DFT results

When a top In atom (originally bonded to 3 O and 3 F) carrying 1 I (the surface has 1 F fewer) on fluorinated (111) facet of bixbyite In₂O₃ carrying 3.4 F per square nanometre (A = 1.78 nm² per surface cell) is calculated with r²SCAN+rVV10, the Bader charge q of the indium atom is 1.90 e, the outward movement of the In atom is 0.03 Å, the shortest surface bond of the In atom is 2.09 Å and the number of surface atoms still bonded to the In atom is 5.

When a top In atom (originally bonded to 6 F) carrying 3 I (the surface has 3 F fewer) on InF₃ (01-12) (A = 1.17 nm² per surface cell) is calculated with r²SCAN+rVV10 (remark: a state may be metastable), the Bader charge q of the indium atom is 1.57 e, the combined Bader charge of the ligands is -1.07 e, the outward movement of the In atom is 1.17 Å, the shortest surface bond of the In atom is 2.07 Å and the number of surface atoms still bonded to the In atom is 2.